Formula  Symmetry  Case  Functional  Remark  Surface energy [J/m2]
(100)-oriented monoclinic ordered Rb0.5K0.5BiO2 surface  C2  9.8 Å thick film  HSE06 hybrid DFT  -  0.39
(100)-oriented monoclinic Ir-Rh-Co compound IrRh2Co4 surface  C2/m  8.5 Å thick film  MACE-MPA-0 (machine-learned potential)  -  2.25
(0001)-oriented trigonal Ni-Cu-Al compound Ni3Cu2Al surface  P-3m1  12.3 Å thick film  DFT (PBEsol)  -  2.20
V8Ir  I4/mmm  (100) surface, 4.4 Å film  r2SCAN meta-GGA  -  3.26
BaAgSbSe3  P21/m  (110) surface, 11.3 Å film  HSE06 hybrid DFT  doubtful: it includes the strain energy of another functional's geometry  0.32
U2Pt2In  P42/mnm  (100) surface, 7.4 Å film  DFT (PBEsol)  -  1.77
(110)-oriented cubic Ag-In-Bi compound AgInBi surface  F-43m  4.8 Å thick film  HSE06 hybrid DFT  doubtful: it includes the strain energy of another functional's geometry  0.41
trigonal zirconium oxide (Zr2O)  P-3m1  (11-20) surface plane, 6.5 Å thick film  r2SCAN meta-GGA  -  1.95
(10-10)-oriented trigonal Mg-Pd-Ag compound Mg4Pd2Ag3 surface  P-3m1  11.7 Å thick film  HSE06 hybrid DFT  doubtful: it includes the strain energy of another functional's geometry  1.12
tetragonal yttrium scandium nitride (YScN2)  I41/amd  (110) surface plane, 6.6 Å thick film  PET-OMAD-S+D3(BJ) (machine-learned potential)  -  2.79
(110)-oriented orthorhombic Al2SSe2 surface  Imm2  10.8 Å thick film  rMS-RPBEl  doubtful: it includes the strain energy of another functional's geometry  0.35
Rh2PtIn  I4/mmm  (100) surface, 4.0 Å film  r2SCAN meta-GGA  -  1.72
(100)-oriented monoclinic ordered GaP0.6As0.4 surface  C2  17.5 Å thick film  PET-OMat-S (machine-learned potential)  -  0.98
(0001)-oriented rhombohedral La-Y compound La2Y3 surface  R-3m  14.5 Å thick film  PET-OMAD-S (machine-learned potential)  -  0.80
orthorhombic lanthanum iron aluminum oxide (LaFe2AlO6)  Imm2  (100) surface plane, 8.4 Å thick film  DFT (PBEsol)  -  1.02
MnCu3Al4  P4/mmm  (110) surface, 6.2 Å film  HISS  doubtful: it includes the strain energy of another functional's geometry  1.01
(11-20)-oriented rhombohedral ordered In0.5Ga0.5As surface  R-3m  3.9 Å thick film  PET-MAD-S 1.6 (machine-learned potential)  -  0.38
(100)-oriented monoclinic Pd-Au-Sn compound Pd4AuSn surface  C2/m  16.7 Å thick film  HSE06 hybrid DFT  doubtful: it includes the strain energy of another functional's geometry  1.32
YZrCu2Ga2  P-6m2  (11-20) surface, 6.4 Å film  DFT (PBEsol)  -  1.79
(010)-oriented orthorhombic B5P2AsSb2 surface  Imm2  5.1 Å thick film  DFT (PBEsol)  doubtful: the cells may differ in a second way, such as a distortion that only some of them made, so their differences needn't come from the stated change  1.51
(10-10)-oriented trigonal Co-Ag-Cu compound CoAg2Cu3 surface  P-3m1  4.6 Å thick film  PET-OMat-S (machine-learned potential)  -  1.15
(100)-oriented tetragonal Rh-Ag-Zn compound RhAg2Zn5 surface  I4/mmm  7.8 Å thick film  PET-MAD-S 1.6 (machine-learned potential)  -  1.21
(110)-oriented tetragonal Ti-V-Al compound TiVAl2 surface  P4/mmm  9.6 Å thick film  WC  doubtful: it includes the strain energy of another functional's geometry  1.87
Hf6In2S  Fm-3m  (111) surface, 21.0 Å film  DFT-LDA  doubtful: it includes the strain energy of another functional's geometry  2.19